DFT results

We ran PBEsol on HSE06 geometries on an osmium interstitial defect in diamond cubic Si in Fd-3m (charge +1, spin 1/2, about D2d symmetry, nucleus: Si with 4 Si at 2.35 to 2.36 Å, 4.53 Å from the atom with the most spin, mean of 4 alike) (remark: sensitive to the k-mesh; the isotropic part lacks core polarization) and found that its isotropic ²⁹Si hyperfine coupling a is -19.3 MHz and its axial ²⁹Si hyperfine coupling b (A∥ = a + 2b) is -1.61 MHz.

We ran r²SCAN-D4/SMD//B3LYP-D4 with 12 explicit outer waters on the aqueous equilibrium [Sn(OH)3(H2O)3]⁺ ⇌ [Sn(OH)4(H2O)2] + H⁺ (remark: the same calculation in ωB97M-V/SMD missed its lab check; the method's mean absolute error on like measurements is 2.6 log units; a structure keeps a stray imaginary mode) and found that its pKa at 25 °C is 2.9.

We ran r²SCAN+rVV10//rev-vdW-DF2 on the elementary step HCOOH* → HCOO* + H* over Mo(110) in the presence of 1.7 adsorbed PhEt molecules per nm² (1.75 nm² cell, PhEt: ethylbenzene) (remark: not checked against measurements; the search may have missed a lower arrangement of the layer) and found that its reaction energy (each species adsorbed separately) is -1.34 eV.

We ran CCSD(T)//ωB97X-D3(BJ) on the gas-phase dissociative electron attachment e⁻ + InMe(nBu) → In(nBu)⁻ + CH3 (remark: not checked against measurements) and found that its thermochemical threshold energy at 0 K is 0.85 eV.

When the reaction O-H* + Ru(EtCp)(NC4H4) → O-Ru(NC4H4)* + EtCpH (Ru(EtCp)(NC4H4) = (ethylcyclopentadienyl)(pyrrolyl)ruthenium) on amorphous WO3 with 4.1 OH/nm² (model of the native oxide on W) (1.46 nm² cell, gas at 10 Pa) is calculated with transition-state theory on rev-vdW-DF2//r²SCAN+rVV10 (remark: this method missed its lab check on sticking probabilities; a lower path may exist; one patch of a glass that a learned potential made; with estimated vibrations), the log10 of the net rate per site in s⁻¹, ignoring competing reactions (150 °C) is -11.2, the log10 of the net rate per site in s⁻¹, ignoring competing reactions (250 °C) is -8.5, the log10 of the net rate per site in s⁻¹, ignoring competing reactions (350 °C) is -6.7 and the log10 of the net rate per site in s⁻¹, ignoring competing reactions (450 °C) is -5.5.

When an O atom (neighbours Zn at 2.02 Å (which has 4 O), In at 2.11 Å (5 O), In at 2.12 Å (5 O), In at 2.27 Å (5 O); 2.54 Å from the defect) at an O vacancy (charge +2; the missing O was bonded to 3 In; nearest metals In at 2.1 Å, In at 2.2 Å, In at 2.2 Å, Zn at 3.0 Å and In at 3.2 Å) in amorphous form of InGaZnO4 is calculated with r²SCAN (remark: such values missed their lab check; a learned potential made the glass), the quadrupole coupling C_Q of ¹⁷O is 2.67 MHz and the field-gradient asymmetry η is 0.66.

When the reaction Al* + 3 F* + 2 SiBr4(g) → Al vacancy + AlFBr2(g) + 2 SiFBr3(g) at a top Al atom (originally bonded to 5 F) on AlF3 in amorphous form (1.39 nm² cell) is calculated with ωB97M-V//r²SCAN+rVV10 (remark: r2SCAN+rVV10 missed its lab check on which materials etch; one site of one small amorphous model), the overall reaction energy per atom removed is 3.56 eV.

When the neutral complex [PdCl(OH)(H2O)2] in water (square planar, singlet) is calculated with B3LYP-D4/C-PCM with 12 explicit outer waters, the mean bond length from Pd to Cl is 2.316 Å, the mean bond length from Pd to hydroxide is 1.987 Å, the mean bond length from Pd to water is 2.091 Å, the number of hydrogen bonds donated to the outer waters is 4 and the number of hydrogen bonds accepted from the outer waters is 5.

When the gas-phase dissociative ionization e⁻ + BCl2(NEt2) → BCl2 + NEt2⁺ (rearranged) + 2 e⁻ is calculated with PBE0-D3(BJ)//ωB97X-D3(BJ) (remark: not checked against measurements), the thermochemical threshold energy at 0 K is 10.34 eV.

We ran PBEsol + Boltzmann transport with a constant mean free path on B2 TiRu in Pm-3m (r2SCAN structure) (remark: the same calculation in r2SCAN missed its lab check) and found that its ordinary weak-field Hall coefficient at 295 K (negative if electron-like) is 1.98 ×10⁻¹⁰ m³/C.

When [Ba(NH3)(OH)(H2O)5]⁺ in aqueous solution (capped octahedral, singlet) is calculated with B3LYP-D4/C-PCM with 12 explicit outer waters, the mean bond length from Ba to ammonia is 2.901 Å, the mean bond length from Ba to hydroxide is 2.738 Å, the mean bond length from Ba to water is 2.853 Å, the number of hydrogen bonds donated to the outer waters is 9 and the number of hydrogen bonds accepted from the outer waters is 6.

When the gas-phase dissociative electron attachment e⁻ + Ir(acac)(cod) → Ir(cod) + acac⁻ (acac: acetylacetonato, cod: 1,5-cyclooctadiene) is calculated with B2GP-PLYP-D3(BJ)//ωB97X-D3(BJ) (remark: not checked against measurements), the thermochemical threshold energy at 0 K is 2.52 eV.